monoclinic europium diiodide, (010)-oriented surface, 8.1 Å thick; DFT-HSE06; computed Eg 3.02 eV